Calculated properties

- Ba1 La2 O5 Zn1 (#140): r2SCAN density 6.74 g/cm³, energy above competing phases -18 meV/atom, cohesive energy 5.91 eV/atom
- Ca2ZnP2 (Cmc21): r2SCAN density 3.14 g/cm³, energy above competing phases -65 meV/atom, cohesive energy 3.64 eV/atom
- Be15MoO16 (I-42m): r2SCAN density 3.44 g/cm³, cohesive energy 6.05 eV/atom
- Al2 Fe1 Ir1 (#123): r2SCAN density 9.62 g/cm³, energy above competing phases 69 meV/atom, cohesive energy 5.36 eV/atom, states at Fermi level 0.43 per eV per atom
- Ge1 S4 Tl4 (#9): r2SCAN density 6.54 g/cm³, energy above competing phases -27 meV/atom, cohesive energy 3.17 eV/atom [observed: Ge1 S4 Tl4 (monoclinic): density 6.74 g/cm³ (directly measured density)]
- Nb3Be3Ga2 (Cmcm): r2SCAN density 6.89 g/cm³, energy above competing phases 18 meV/atom, cohesive energy 4.91 eV/atom, states at Fermi level 0.28 per eV per atom
- Cd5SeS4 (Cmc21): r²SCAN+rVV10 density 4.98 g/cm³, energy above competing phases 2 meV/atom, cohesive energy 2.94 eV/atom
- NbWB2 (Amm2): r2SCAN density 11.44 g/cm³, energy above competing phases -11 meV/atom, cohesive energy 7.33 eV/atom, states at Fermi level 0.36 per eV per atom
- MgZrO3 (P21/c): r2SCAN density 4.66 g/cm³, energy above competing phases 72 meV/atom, cohesive energy 6.55 eV/atom
- Al2 Mg2 Po5 (#164): r2SCAN density 6.33 g/cm³, energy above competing phases 54 meV/atom, cohesive energy 2.86 eV/atom
- La1 Nb3 O9 (#11), ISPIN = 1: r2SCAN density 5.10 g/cm³, cohesive energy 6.87 eV/atom
- As1 Ge1 W1 (#12): LDA density 11.28 g/cm³, energy above competing phases -6 meV/atom, states at Fermi level 0.12 per eV per atom